Calculated properties

rev-vdW-DF2//r2SCAN+rVV10 gives the reaction Sb(CH3)3(g) → Sb(CH3)2* + CH3* (dissociative adsorption; Sb(CH3)2 goes to the As atom and CH3 to the Al atom) at two bonded surface atoms (bare Al and bare As) on clean AlAs(110) (1.36 nm² cell) (remark: not checked against measurements) a binding energy of the reactant to the surface (negative if bound) of -1.12 eV and an E(product) − E(separated reactants) of -1.53 eV. rev-vdW-DF2//r2SCAN+rVV10 gives the reaction O-H* + (O)2Ta(NMe2)3* → (O)3Ta(NMe2)2* + HNMe2 (later ligand exchange; following O-H* + Ta(NMe2)5 → O-Ta(NMe2)4* + HNMe2 and then O-H* + O-Ta(NMe2)4* → (O)2Ta(NMe2)3* + HNMe2; the grafted Ta is bonded to two O of the surface) on amorphous SiO2 with 4.1 OH per nm² (1.45 nm² cell) (remark: r2SCAN+rVV10 missed its lab check on barriers; a higher saddle may lie on the way; one patch of a glass that a learned potential made) an Ea of 0.59 eV, an E(TS) − E(adsorbed products) of 0.79 eV and an overall activation energy (maximum energy increase from any state to any later state, including desorption) of 0.73 eV. harmonic transition-state theory on r2SCAN+rVV10//rev-vdW-DF2 gives the reaction Ru(acac)2(CO)2* → Ru(acac)2(CO)* + CO* on Ru(0001) precovered with 5.0 CH3 per nm² (1.59 nm² cell, acac: acetylacetonate) (remark: the same calculation in rev-vdW-DF2 missed its lab check on clean surfaces' barriers; any barrier to entering the layer is left out; may be too fast, as any rise to the separated fragments isn't counted) a log10 of the probability of reaction per impinging gas molecule at 300 °C, provided the layer does not block it of 0.0. r2SCAN predicts that a Ga atom (bonded to 4 O; to 5 O without the defect; 2.05 Å from the defect) at an O vacancy holding one H (charge +1; as H on metal; the missing O was bonded to 2 In and 1 Ga; nearest metals In at 2.0 Å, Ga at 2.0 Å, In at 2.1 Å, Ga at 3.2 Å and Zn at 3.6 Å) in amorphous indium gallium zinc oxide with an atomic ratio of In:Ga:Zn = 2:1:2 (remark: not checked against measurements; a learned potential made the glass; includes a lasting rearrangement of the glass; without the cell's charged background, about 0.2 eV higher per unit of positive charge; with the core hole its sign may differ) has an initial-state Ga 1s core-level shift (CLS) from the mean Ga binding energy in the defect-free film of -0.04 eV and an initial-state Ga 1s core-level binding energy shift relative to the same atom in the defect-free structure of 0.32 eV. r2SCAN molecular dynamics gives one impact of a neutral 25 eV Ar atom on initially bare TiN(100), after 11.2 exchanges per nm² of N for 2 O (incident along the normal, aimed at a point 0.1 Å from the highest Ti atom, on a line that passes 0.10 Å from Ti at the top and 1.69 Å from O 0.4 Å above the top, slab at 0 K, depths below the host's highest atom, negative above it) (remark: one trajectory, not a mean) a nearest-neighbor distance dNN of the projectile at 1.2 fs of 4.21 Å, a nearest-neighbor distance dNN of the projectile at 7.1 fs of 3.62 Å, a nearest-neighbor distance dNN of the projectile at 13 fs of 2.97 Å, a nearest-neighbor distance dNN of the projectile at 18.9 fs of 2.32 Å, a nearest-neighbor distance dNN of the projectile at 26.2 fs of 1.64 Å and a nearest-neighbor distance dNN of the projectile at 28.8 fs of 1.53 Å. r2SCAN gives a Zn atom (bonded to 4 O; 3.81 Å from the defect) at an O vacancy (charge +2; the missing O was bonded to 1 In and 3 Zn; nearest metals Zn at 2.4 Å, In at 2.4 Å, Zn at 2.5 Å, Zn at 2.7 Å and Zn at 2.9 Å) in amorphous In-Zn oxide (In:Zn = 1:3) (remark: such values missed their lab check; a learned potential made the glass; the sign means little, as η is near 1) a QCC C_Q for Zn-67 of -15.2 MHz and a quadrupole asymmetry parameter η of 0.97. PBEsol gives the band of the bend of OH bonded to two Hf (mixed with the antisymmetric Hf-O stretch of OH bonded to two Hf; the 5th highest in wavenumber of 5 such; one mode per cell) at the reacting site before the step O-H* + HfCl4 → O-HfCl3* + HCl on hydroxylated monoclinic HfO2(001), with 7.6 bridging OH per nm² (1.1 nm² cell) (remark: such values missed their lab check in r2SCAN+rVV10; less sure, as it couples to atoms that were held) a band position (harmonic approximation) of 409 1/cm. RPBE//rev-vdW-DF2 gives CHC* → C2* + H* on the Sc/Si-terminated ScSi(010) surface (lattice constants c < a < b) (remark: not checked against measurements) a reaction energy with each species adsorbed separately of -0.10 eV. PBEsol + non-self-consistent spin-orbit coupling on rescaled r2SCAN geometries gives a substrate-free layer, 2.9 nm thick, parallel to the (100) plane of Al2Au (space group Fm-3m, no. 225) (conduction along [011] at 300 K, 19 layers of atoms, each face ending in aluminum) (remark: not checked against measurements) a Sharvin conductance per width GSh/W at a Fermi-level offset of -0.2 eV of 23.7 G₀/nm, a Sharvin conductance per width GSh/W at a Fermi-level offset of -0.1 eV of 23.2 G₀/nm, a Sharvin conductance per width GSh/W at a Fermi-level offset of +0.1 eV of 24.0 G₀/nm and a Sharvin conductance per width GSh/W at a Fermi-level offset of +0.2 eV of 22.4 G₀/nm. r2SCAN gives the 18 O atoms (those within 4 Å of the defect) at an O vacancy with one H 3.7 Å away (charge -1; as H on metal; the missing O was bonded to 1 In, 1 Ga and 2 Zn; the metals nearest to the vacant site are Ga at 1.2 Å, Ga at 1.7 Å, Ga at 2.8 Å, Zn at 3.0 Å and In at 3.3 Å) in a-InGaZnO4 cooled at a rate of 3 × 10¹² K/s (remark: not checked against measurements; a learned potential made the glass; it may ionize in a larger cell; metals trap two of the electrons, and in HSE06 such forms are almost never as stable as charge +1; without the cell's charged background, about 0.2 eV higher per unit of positive charge) a mean initial-state chemical shift in O 1s binding energy with respect to the same sites in the defect-free host of -0.11 eV. rev-vdW-DF2 predicts that the reaction Al(Me-amd)(CH3)2* → Al(CH3)2* + Me-amd* on Al/Cu-terminated η2-CuAl(001) (axes b < c < a) (Me-amd: N,N'-dimethylacetamidinate) (remark: this method puts whole depositions too far uphill) has a reaction energy with each species adsorbed separately of -0.09 eV. r2SCAN predicts that the Li_Ga-S_N complex in wurtzite GaN (space group P63mc, no. 186) (overall spin moment 2 μB when the defect charge is +1, 1 μB when it is 0) (remark: one charge would lose its carrier to a band; from an extrapolated curve; such barriers missed their lab check, and real ones can be far lower) has an Eb,p (classical, CC diagram, q = 0 before capture) of 0.10 eV and a ΔEb for h⁺ capture (Marcus), initial charge state 0 of 0.10 eV. r2SCAN gives ZnTe (F-43m) with Li on 3.12% of the Zn sites (5.6×10²⁰ cm⁻³) (periodic array of neutral dopants, at the undoped r2SCAN+rVV10 lattice, no spin-orbit coupling) (remark: the same calculation in HSE06 missed its lab check) a shift of the absorption edge to higher energy of 0.310 eV, a hole effective mass from the plasma frequency of 0.538 m_e and an ωp (unscreened) of 1.19 eV. binary-encounter-Bethe (BEB) theory on G0W0 levels//ωB97X-D3(BJ) predicts that gaseous C2H2 (name: acetylene) (remark: this method missed its lab check) has a peak total electron-impact ionisation cross-section of 4.58 Å². r2SCAN gives interstitial Cl in Mo2C (space group Pbcn) (most stable site, Cl next to 6 Mo and 3 C, host C displaced off the lattice sites, Cl taken from HCl with release of H2) (remark: not checked against measurements; the lowest interstitial has a host atom off its site, which may take a high barrier to reach; in the undisturbed crystal it would dissolve less, bind to vacancies more strongly and perhaps move faster) a solution energy without ZPE correction of 5.85 eV and a dissolution energy including zero-point vibrational energy of 5.87 eV. r2SCAN gives the P_Si-Y_Hf complex in zircon-type HfO4Si (net charge -2 e) (remark: such values missed their lab check) an O 1s binding energy shift relative to defect-free bulk in the initial-state approximation (single atom 4.5 Å from the defect centre) of -0.75 eV and an O 1s binding energy shift relative to defect-free bulk in the initial-state approximation (single atom 4.6 Å from the defect centre) of -0.95 eV. r2SCAN ΔSCF on r2SCAN+rVV10 geometries predicts that a C atom (bonded to 3 H and Pt; one of 3 alike) of intact adsorbed Pt(MeCp)Me3 on amorphous Al2O3 with 7.2 F atoms/nm² (surface coverage 0.90 nm⁻²) (remark: its lab check passed, but had no case like this; one small patch, and a learned potential made the glass; the surface is metastable, as it has a lower form) has a C 1s core-level binding energy (CLBE, from the surface's pre-adsorption vacuum level, aligned to one measured peak) of 290.03 eV. harmonic transition-state theory on rev-vdW-DF2 predicts that the reaction CH3OH* → CH2OH* + H* on Mo(321) precovered with 9.0 CO per nm² (1.11 nm² cell) (remark: this method missed its lab check on clean surfaces' barriers; the layer has a lower arrangement that the search missed; the search may have missed a lower arrangement of the layer; any barrier to entering the layer is left out) has a log10 of the probability of reaction per impinging gas molecule at 300 °C, provided the layer does not block it of -4.2. PBEsol gives Mo/Pd(100), single adatom at a close-packed step (remark: the same calculation in r2SCAN+rVV10 missed its lab check on barriers; the adatom is metastable, as it's lower once it enters or rearranges the surface; it may sink or react before it hops) an energy barrier for adatom hops across the upper terrace of 1.709 eV, an energy barrier for hops parallel to the step, at its lower edge of 1.036 eV, an activation energy for hopping down over the step edge, starting at the upper edge of 1.807 eV, an Ehrlich–Schwoebel barrier for hopping (step-descent saddle energy minus terrace saddle energy) of 0.098 eV and an ES barrier for descent by exchange, E_saddle(step) − E_saddle(terrace) of 0.098 eV. RPBE + transition-state theory with a kT/h prefactor gives Si_2O≡Si dangling bond near the Si(001)/SiO2 interface (1.2 Å into the Si from interface 1, total charge 0, reaction: Si-H → bare Si + H on a nearby anion) (remark: one path at one site in one model; the same calculation in HSE06 missed its lab check) a common logarithm of the forward rate coefficient in s⁻¹, with zero-point correction, at 125 °C of -19.0 and a common logarithm of the forward rate coefficient in s⁻¹, with zero-point correction, at 400 °C of -5.7. r2SCAN gives a metal with a share of the trapped electrons at an O vacancy (charge 0) in amorphous indium gallium zinc oxide with an atomic ratio of In:Ga:Zn = 3:1:1 (remark: such values missed their lab check; a learned potential made the glass; some sites may ionize in a larger cell; some sites include a lasting rearrangement of the glass) a ⁷¹Ga QCC magnitude (C_Q), avg. of 11 sites where the metal is Ga of 16.4 MHz, a magnitude of the weakest ⁷¹Ga NMR quadrupolar coupling C_Q among 11 such Ga sites of 9.6 MHz, a largest absolute ⁷¹Ga NQCC (C_Q) across 11 sites where that atom is Ga of 27.6 MHz, a SD (1σ) of absolute ⁷¹Ga C_Q values (11 Ga sites) of 5.2 MHz, a mean absolute ⁷¹Ga quadrupolar coupling constant C_Q for the 7 GaO_3 sites of 14.3 MHz and a mean absolute ⁷¹Ga quadrupolar coupling constant C_Q for the 4 GaO_4 sites of 20.0 MHz. HSE06 on r2SCAN geometries gives a Ga atom (bonded to 4 O; 3.73 Å from the defect) at an O vacancy (charge +2; the missing O was bonded to 2 Ga and 1 Zn; nearest metals Ga at 2.0 Å, Ga at 2.3 Å, Ga at 2.6 Å, Zn at 2.7 Å and In at 3.4 Å) in amorphous indium gallium zinc oxide with an atomic ratio of In:Ga:Zn = 1:4:1 (remark: such values missed their lab check; a learned potential made the glass; includes a lasting rearrangement of the glass) a ⁷¹Ga quadrupolar coupling constant C_Q of 11.6 MHz. transition-state theory on ωB97M-V//r2SCAN+rVV10 predicts that the etch step (*Ge)3GeF + HCl(g) → (*Ge)2GeClF + *GeH (HCl breaking the Ge-Ge back bond) on Ge(111), with one F on each top Ge atom (1.25 nm² cell) (remark: r2SCAN+rVV10 missed its lab check on barriers) has a common logarithm of the reaction frequency per free site in s⁻¹ at 25 °C, gas supplied at 1 Torr of -24.9, a common logarithm of the reaction frequency per free site in s⁻¹ at 250 °C, gas supplied at 1 Torr of -13.1, a common logarithm of the reaction frequency per free site in s⁻¹ at 600 °C, gas supplied at 1 Torr of -6.6 and a log10 of the rate coefficient in s⁻¹ for crossing the activation barrier from the adsorbed state, 25 °C of -17.7. r2SCAN+rVV10 predicts that SiH2Cl2 adsorbed on H-terminated 4H-SiC(000-1), with one H on each top C atom (associative (non-dissociative) adsorption at 1.02 nm⁻²) (remark: not checked against measurements) has an electronic adsorption energy ΔE_ads, exothermic negative of -0.29 eV. LDA gives AlN:Si with compensating cation vacancies, layered hexagonal with the layers fixed flat, cation-site fractions 6.25% Si and 2.08% vacant (εxx = εyy = -3% referred to the wurtzite phase's (0001) plane, one SQS realization, Al44Si3N48) (remark: not checked against measurements) a relative energy with respect to the wurtzite film of 617.9 meV per formula unit. r2SCAN+rVV10 predicts that O2 on wurtzite ZnO(0001) fluorinated with 5.6 nm⁻² bridging F (associative (non-dissociative) adsorption at 0.92 nm⁻²) (remark: not checked against measurements; the slab has an unscreened polarization field) has an electronic adsorption energy ΔE_ads, exothermic negative of -0.27 eV. LAK on r2SCAN geometries gives an O atom (bonded to 1 In and 2 Ga; 3.11 Å from the defect) at interstitial H (charge -1; as a hydroxyl; nearest metals Ga at 2.3 Å, Ga at 2.3 Å, Zn at 2.8 Å, Zn at 3.0 Å and In at 3.0 Å) in amorphous indium gallium zinc oxide with an atomic ratio of In:Ga:Zn = 1:2:1 (remark: such values missed their lab check; a learned potential made the glass; metals trap two of the electrons, and in HSE06 such forms are almost never as stable as charge +1; includes a lasting rearrangement of the glass) a ¹⁷O quadrupolar coupling constant C_Q of 3.83 MHz. r2SCAN-D4/SMD//B3LYP-D4 predicts that Ge-Si bond breaking by HF2⁻(aq) in SiGe modeled as a Ge(OH)F2-SiH3 cluster (microsolvated by 3 extra waters, 1 mol/L etchant, associative route) (remark: this method missed its lab check; the change with temperature is unreliable; ωB97M-V's barriers for Ge and SiGe are far above those from measured etch rates) has a decadic logarithm of the Eyring–Polanyi rate per bond in s⁻¹ at 80 °C with etchant at 1 mol dm⁻³ of -6.4. HSE06 on r2SCAN+rVV10 geometries gives antipolar o-HfO2 (Pbca) with 6.25% Gd cation substitution compensated by 1.56% vacancies on the O sublattice (film constrained in plane to the (111) net of the polar phase, biaxially strained by 0%, own lowest-energy orientation, alloy modeled by one Hf30Gd2O63 SQS) (remark: not checked against measurements) an energy difference from the polar Pca2_1 film, E − E_film(Pca2_1) of -10.9 meV per formula unit. HISS gives O-site N near the a-HfO2/a-In3GaZn2O8 interface (distance from interface 1 into the amorphous In3GaZn2O8: 2.6 Å) (remark: one site in one model; a metastable level in HSE06; includes a wider rearrangement of the stack; the same calculation in HSE06 missed its lab check) a +2/+1 CTL referenced to the VBM of amorphous In3GaZn2O8 of 1.99 eV. DD-PBE0 on HSE06 geometries gives Hg on Zr's site in monoclinic ZrO2 (space group P21/c) (charge -1, spin 1/2, about C1 symmetry, nucleus: O with 3 Zr at 2.15 to 2.24 Å and 1 Hg at 2.32 Å, 2.66 Å from the atom with the most spin) (remark: this charge is never the stable one) a ¹⁷O A_iso of -21.3 MHz, an electron–nuclear dipolar coupling constant T for ¹⁷O (A∥ = A_iso + 2T) of -17.0 MHz, a ¹⁷O quadrupole coupling constant of -2.58 MHz and a N↑ − N↓ in the atom's Voronoi cell of 0.102 electrons. HSE06-D3(BJ)//r2SCAN+rVV10 gives the reaction AsH2C(CH3)3(g) → AsHC(CH3)3* + H* (dissociative adsorption; AsHC(CH3)3 goes to the Ge atom and H to the Sn atom) at the two atoms of one dimer (bare Ge and bare Sn) on otherwise H-saturated Ge(001)(2×1) (surface supercell of 2.56 nm²) (remark: r2SCAN+rVV10 missed its lab check on barriers) a surface reaction barrier from the adsorbed reactant, E_act of 0.95 eV, an ETS − E(separated reactants) of -0.57 eV and a reverse barrier of 1.23 eV.